Simulation summary

We ran PBEsol on V6FeNi (Pm-3) and found that its density of states N(E) averaged over approximately EF ± 0.4 eV is 0.967 states/eV per atom.

We ran PBEsol on the (100) surface of Li2GeO3 (Cmc21) (14.4 Å film) and found that its surface energy γ is 0.60 J m-2.

We ran PBE on the (010) surface plane of Cd₃SSeTe (Cm) (8.8 Å slab) and found that its E_vac − E_CBM is 4.21 eV.

When the (11-20) surface plane of ScBC (P6₃/mmc) (7.3 Å slab) is calculated with PET-OMat-S (machine-learned potential), the surface energy γ is 1.95 J m-2.

When CuAg₂TeS₃Cl (Cm) is calculated with PBE+D3(BJ), the calculated VBM–CBM gap is 1.11 eV.

When a neutral missing S atom (site 1 of 2) in ordered PtS₀.₄Se₁.₆ (P1) (30-atom host supercell) is calculated with rVV10, the average displacement of first-nearest-neighbor atoms away from the defect site is 0.009 Å and the maximum host-atom displacement is 0.094 Å.

When a sheet of As2Sb2SeTe4S is calculated with PBEsol, the mixing energy relative to isostructural As₂Sb₂SeTe₅ and As₂Sb₂SeS₅ sheets is 13.45 meV per atom.

When the (100) surface plane of PdSeS (Pca2₁) (8.7 Å slab) is calculated with PBEsol, the calculated VBM–CBM gap is 0.00 eV. Experimentally, bulk PdSeS (PdS2 type) has a band gap of 0.65 eV.

When the (010) surface plane of Cu₂SnS₃ (Cc) (5.8 Å slab) is calculated with r²SCAN, the E_vac − E_CBM is 4.86 eV.

We ran PBE on the (100) surface plane of Li₂AuNiO₄ (I-4m2) (4.3 Å slab) and found that its avg. NN distance rNN is 1.937 Å, its distance between the top and bottom atomic planes of the slab is 2.902 Å and its min. internuclear distance is 1.775 Å.

When the (100) surface of tetragonal SrTiO3 (I4/mcm) (5.5 Å film) is calculated with PBE, the E_vac − E_CBM is 2.30 eV. In experiments on SrTiO3 (Pm-3m), the electron affinity is 3.9 eV.

When the (11-20) surface plane of NaYS₂ (R-3m) (7.9 Å slab) is calculated with PBEsol, the E_vac − E_CBM is 2.64 eV.